Calculated properties

Formula	Symmetry	Case	Theory	D(E) averaged from about 0.4 eV below to about 0.4 eV above EF [states/eV per atom]
Ta4Nb3C7	R-3m	Ge substituting for C (site 2 of 4), 14.3% Ge	rMS-RPBEl	0.404
Pd4Si	Fdd2	Sn substituting for Si, 1 in 6	TM	0.490
La3Ir	Pnma	-	r2SCAN+D3(BJ)	1.089
La2Pd5Ge2	P4/mmm	-	BEEF-vdW	0.475
La3Pd4Zn4	C2/m	-	HSEsol	0.448
CaIn2SnTe4	P2/m	-	HSE	0.382
Pt3Cu17AuZn3	C2	-	r2SCAN+SOC	0.334
Cu2HgSiSeTe3	Cm	In substituting for Hg, 1 in every 4 substituted	GGA-PBEsol	0.122